DFT results

| crystal | case | functional | remark | result |
|---|---|---|---|---|
| amorphous In-Ga-Zn-O (In:Ga:Zn = 10:1:1) | O atom (bonded to 4 In at 2.12 to 2.27 Å) (the lower in coupling of 2 such), non-defective cell, melt-quench realization 7 | r²SCAN with semicore states | such values missed their lab check; a learned potential made the glass | ¹⁷O quadrupole coupling constant (C_Q) -2.74 MHz |
| amorphous In-Zn oxide (In:Zn = 1:1) | O atom (bonded to 4 Zn; 3.01 Å from the defect) at interstitial H (charge -1; as H on metal; nearest metals Zn at 1.7 Å, Zn at 1.8 Å, Zn at 2.8 Å, Zn at 3.1 Å and In at 3.5 Å) | HSE06 on r²SCAN geometries | such values missed their lab check; a learned potential made the glass; usually not the lowest form at this charge | ¹⁷O quadrupole coupling constant (C_Q) 2.66 MHz |
| Ga2O3 with an amorphous structure | O atom (bonded to 3 Ga; 3.17 Å from the defect) at an O vacancy holding one H (charge -1; as H on metal; the missing O was bonded to 3 Ga; nearest metals Ga at 1.6 Å, Ga at 1.9 Å, Ga at 2.1 Å, Ga at 3.2 Å and Ga at 3.4 Å) | LAK on r²SCAN geometries | such values missed their lab check; a learned potential made the glass; metals trap two of the electrons | ¹⁷O quadrupole coupling constant (C_Q) 1.93 MHz |
| non-crystalline Ga-Zn oxide of metal composition Ga:Zn = 1:5 | O atom (bonded to 5 Zn; 2.47 Å from the defect) at an O vacancy (charge 0; the missing O was bonded to 4 Zn; nearest metals Zn at 1.6 Å, Zn at 1.7 Å, Zn at 1.9 Å, Zn at 2.4 Å and Zn at 3.1 Å) | r2SCAN | such values missed their lab check; a learned potential made the glass | ¹⁷O quadrupole coupling constant (C_Q) 2.14 MHz; quadrupole asymmetry parameter η 0.31 |
| InGaZnO4 (amorphous, quench rate = 3 K/ps) | O atom (bonded to 1 In, 1 Ga and 1 Zn at 1.82 to 2.07 Å) (the higher in coupling of 2 such), non-defective cell, melt-quench realization 6 | LAK on r²SCAN geometries | such values missed their lab check; a learned potential made the glass | ¹⁷O quadrupole coupling constant (C_Q) 5.40 MHz |
| non-crystalline In-Ga oxide of metal composition In:Ga = 1:5 | O atom (bonded to 3 Ga; 2.19 Å from the defect) at an O vacancy (charge +2; the missing O was bonded to 3 Ga; nearest metals Ga at 2.0 Å, Ga at 2.0 Å, Ga at 2.3 Å, Ga at 2.8 Å and Ga at 3.0 Å) | HSE06 on r²SCAN geometries | such values missed their lab check; a learned potential made the glass | ¹⁷O quadrupole coupling constant (C_Q) -4.64 MHz |
| amorphous In-Ga-Zn-O (In:Ga:Zn = 3:2:1) | O atom (bonded to 2 In, 1 Ga and 1 Zn at 1.94 to 2.53 Å), non-defective cell, melt-quench realization 7 | LAK on r²SCAN geometries | such values missed their lab check; a learned potential made the glass | ¹⁷O quadrupole coupling constant (C_Q) 2.98 MHz |
| non-crystalline In-Ga oxide of metal composition In:Ga = 2:1 | O atom (bonded to 4 In; 2.77 Å from the defect) at interstitial H (charge -1; as H on metal; nearest metals In at 1.8 Å, In at 1.8 Å, Ga at 3.0 Å, Ga at 3.1 Å and In at 3.3 Å) | LAK on r²SCAN geometries | such values missed their lab check; a learned potential made the glass; usually not the lowest form at this charge | ¹⁷O quadrupole coupling constant (C_Q) 2.99 MHz |
| non-crystalline Ga-Zn oxide of metal composition Ga:Zn = 5:1 | O atom (bonded to 1 Ga and 2 Zn; 2.28 Å from the defect) at interstitial H (charge -1; as a hydroxyl; nearest metals Ga at 2.4 Å, Ga at 2.5 Å, Ga at 2.5 Å, Ga at 2.7 Å and Ga at 2.9 Å) | r2SCAN | such values missed their lab check; a learned potential made the glass; metals trap two of the electrons; includes a lasting rearrangement of the glass | ¹⁷O quadrupole coupling constant (C_Q) 4.10 MHz; quadrupole asymmetry parameter η 0.73 |
| amorphous In-Ga-Zn oxide (In:Ga:Zn = 1:3:6) | O atom (bonded to 1 Ga and 3 Zn; 3.04 Å from the defect) at an O vacancy holding one H (charge +1; as H on metal; the missing O was bonded to 1 In, 1 Ga and 2 Zn; nearest metals Zn at 1.9 Å, Zn at 2.0 Å, Ga at 2.4 Å, In at 2.4 Å and Zn at 2.9 Å) | r2SCAN | such values missed their lab check; a learned potential made the glass | ¹⁷O quadrupole coupling constant (C_Q) 3.98 MHz; quadrupole asymmetry parameter η 0.74 |
| amorphous In-Ga-Zn-O (In:Ga:Zn = 2:1:3) | O atom (bonded to 4 Zn; 2.44 Å from the defect) at interstitial H (charge -1; as H on metal; nearest metals Zn at 1.6 Å, Zn at 1.7 Å, Zn at 2.8 Å, Zn at 2.8 Å and Ga at 3.0 Å) | r2SCAN | such values missed their lab check; a learned potential made the glass; usually not the lowest form at this charge | ¹⁷O quadrupole coupling constant (C_Q) -2.66 MHz; quadrupole asymmetry parameter η 0.59 |
| non-crystalline In-Ga oxide of metal composition In:Ga = 3:1 | O atom (bonded to 3 In and 1 Ga; 2.69 Å from the defect) at interstitial H (charge -1; as a hydroxyl; nearest metals In at 2.5 Å, Ga at 2.7 Å, In at 2.8 Å, In at 2.8 Å and In at 3.1 Å) | LAK on r²SCAN geometries | such values missed their lab check; a learned potential made the glass; metals trap two of the electrons, and in HSE06 such forms are almost never as stable as charge +1 | ¹⁷O quadrupole coupling constant (C_Q) 2.61 MHz |
| amorphous Ga-Zn oxide (Ga:Zn = 1:1) | O atom (bonded to 2 Ga and 1 Zn; 3.23 Å from the defect) at an O vacancy (charge +2; the missing O was bonded to 2 Ga and 1 Zn; nearest metals Ga at 3.0 Å, Zn at 3.0 Å, Ga at 3.0 Å, Ga at 3.0 Å and Ga at 3.7 Å) | HSE06 on r²SCAN geometries | such values missed their lab check; a learned potential made the glass; includes a lasting rearrangement of the glass | ¹⁷O quadrupole coupling constant (C_Q) 5.35 MHz |
| amorphous In-Ga-Zn oxide (In:Ga:Zn = 1:2:1) | O atom (bonded to 1 In and 2 Ga; 2.72 Å from the defect) at an O vacancy holding one H (charge +1; as H on metal; the missing O was bonded to 2 In, 1 Ga and 1 Zn; nearest metals Zn at 2.0 Å, In at 2.2 Å, In at 2.3 Å, Ga at 2.5 Å and In at 3.3 Å) | r2SCAN | such values missed their lab check; a learned potential made the glass | ¹⁷O quadrupole coupling constant (C_Q) 5.76 MHz; quadrupole asymmetry parameter η 0.50 |
| amorphous In-Ga-Zn-O (In:Ga:Zn = 1:4:1) | O atom (bonded to 1 In and 3 Ga; to 1 In and 2 Ga without the defect; 2.36 Å from the defect) at an O vacancy (charge +2; the missing O was bonded to 3 In and 1 Ga; nearest metals In at 2.4 Å, In at 2.5 Å, In at 2.5 Å, Ga at 2.5 Å and Ga at 3.2 Å) | HSE06 on r²SCAN geometries | such values missed their lab check; a learned potential made the glass; includes a lasting rearrangement of the glass | ¹⁷O quadrupole coupling constant (C_Q) 2.32 MHz |
| non-crystalline Ga-Zn oxide of metal composition Ga:Zn = 1:2 | O atom (bonded to 1 Ga and 3 Zn; 3.20 Å from the defect) at interstitial H (charge -1; as a hydroxyl; nearest metals Zn at 2.4 Å, Zn at 2.4 Å, Zn at 2.7 Å, Zn at 2.9 Å and Ga at 3.3 Å) | r2SCAN | such values missed their lab check; a learned potential made the glass; metals trap two of the electrons, and in HSE06 such forms are almost never as stable as charge +1; includes a lasting rearrangement of the glass | ¹⁷O quadrupole coupling constant (C_Q) 2.92 MHz; quadrupole asymmetry parameter η 0.74 |